gold(III) chloride (space group P2₁/c) by HSE06+D3 -> minimum distance from Au to its nearest neighbors 2.241 Å, distance from gold to the furthest atom in its first coordination sphere 2.345 Å
AuAl (space group P2₁/m) by r2SCAN -> minimum distance from Au to its nearest neighbors 2.590 Å, distance from gold to the furthest atom in its first coordination sphere 3.333 Å
BaAuAg (space group C2/m) by r2SCAN -> minimum distance from Au to its nearest neighbors 2.794 Å, distance from gold to the furthest atom in its first coordination sphere 2.861 Å